Simulation summary

diamond cubic Si [Fd-3m], Bi on Si's site next to Zn on Si's site, charge 0, spin 1/2, about Cs symmetry, nucleus: Si with 4 Si at 2.35 to 2.36 Å, 6.05 Å from the atom with the most spin, mean of 2 alike
functional: PBEsol on HSE06 geometries
remark: probably depends on the cell's size; the isotropic part lacks core polarization
²⁹Si isotropic hf coupling (A_xx + A_yy + A_zz)/3: -4.96 MHz
²⁹Si anisotropic hyperfine parameter b (with A∥ = a + 2b): -3.25 MHz

am-Ga2O3, Ga atom (bonded to 5 O; 3.98 Å from the defect) at interstitial H (charge -1; as H on metal; nearest metals Ga at 1.5 Å, Ga at 2.6 Å, Ga at 2.6 Å, Ga at 2.7 Å and Ga at 3.4 Å)
functional: DFT-r2SCAN
remark: such values missed their lab check; a learned potential made the glass; usually not the lowest form at this charge
⁷¹Ga quadrupolar coupling constant C_Q: -19.2 MHz
quadrupolar asymmetry: 0.49

diamond(110) covered with H, reaction Cl(g) + H* → HCl(g) (abstraction by a radical) at a surface C atom, 1.07 nm² simulation cell
functional: r²SCAN+rVV10
remark: not checked against measurements; the surface has already gained unpaired spins
adsorption energy before reaction, E(adsorbed) − E(separated): -1.29 eV

amorphous Si3N4 with 4.3 F and 4.3 NH per nm², etch step (*N)2(*NH)SiF + H2O(g) → (*N)2SiF(OH)···*NH2 (H2O adding across the Si-N back bond (to *NH)), at the Si that starts bonded to F at 1.59, N at 1.69, N at 1.80 and N at 1.84 Å, 1.16 nm² cell
functional: rev-vdW-DF2//r²SCAN+rVV10
remark: not checked against measurements; its edge-sharing tetrahedra may be unusually reactive; one patch of a glass that a learned potential made; one site of one small amorphous model; other bonds change too; the surface is metastable, as it has a lower form
relative energy of the product (separated reactants = 0): -2.37 eV

amorphous oxide with a metal composition of In:Ga:Zn = 3:1:1, random O atom, defect-free
functional: r²SCAN with a full core hole
remark: such values missed their lab check; a learned potential made the glass
average O K-edge XAS onset for the 5 atoms with 2 In and 2 Zn nearest neighbors (σ_abs = 0.25 Mb, 1 eV broadening, calibrated against the measured peak of ZnO): 531.69 eV
O K-edge onset for O bonded to 3 In (σ = 0.25 Mb, 1 eV broadening, calibrated to expt. ZnO peak, avg. of 9 sites): 531.24 eV
average O K-edge XAS onset for the 9 atoms with 3 In and 1 Ga nearest neighbors (σ_abs = 0.25 Mb, 1 eV broadening, calibrated against the measured peak of ZnO): 532.00 eV
average O K-edge XAS onset for the 5 atoms with 3 In and 1 Zn nearest neighbors (σ_abs = 0.25 Mb, 1 eV broadening, calibrated against the measured peak of ZnO): 531.85 eV
O K-edge onset for O bonded to 4 In (σ = 0.25 Mb, 1 eV broadening, calibrated to expt. ZnO peak, avg. of 6 sites): 531.58 eV
centroid of the O K-edge X-ray absorption spectrum between 528 and 548 eV, broadened by 1 eV, aligned to the experimental peak of ZnO and averaged over 64 sites: 538.40 eV

low-cristobalite SiO2(101) (single-silanol coverage: 4.9 nm⁻²), band of the O-H stretch of OH bonded to Si (one mode per cell) at the reacting site before the step Sn-O-H* + HfCl4 → Sn-O-HfCl3* + HCl (earlier: SnCl4 binds at O-H and loses Cl as HCl, then H2O replaces the grafted group's Cl with OH, releasing HCl (three times)), slab model with a cell area of 1.6 nm²
functional: rev-vdW-DF2
remark: such values missed their lab check in r2SCAN+rVV10
ω_harm: 3664 cm^-1

amorphous oxide of In and Ga in the atomic ratio 1:1, In atom (bonded to 6 O; 3.68 Å from the defect) at an O vacancy holding one H (charge +1; as H on metal; the missing O was bonded to 1 In and 2 Ga; nearest metals Ga at 1.6 Å, In at 2.1 Å, Ga at 2.1 Å, In at 3.5 Å and Ga at 3.7 Å)
functional: DFT-r2SCAN
remark: not checked against measurements; a learned potential made the glass; without the cell's charged background, about 0.2 eV higher per unit of positive charge; with the core hole its sign may differ
initial-state In 1s core-level shift (CLS) from the mean In binding energy in the defect-free film: 0.26 eV
initial-state In 1s core-level binding energy shift relative to the same atom in the defect-free structure: 0.14 eV

rearranged form of bare monoclinic HfO2(001), then modified (O replaced by 2 Cl: 5.7 per nm²), recoil ejection of HfCl2 from the surface, kick along the outward normal to the group HfCl2 as a whole, which has 1 Hf-O and 2 Hf-Cl bonds to the surface and whose Hf lies 1.98 Å below the highest atom, 1.06 nm² cell at 0 K
functional: r²SCAN+rVV10 on r²SCAN geometries
remark: not checked against measurements
E_removal (neutral HfCl2 to infinite separation, unrelaxed): 11.90 eV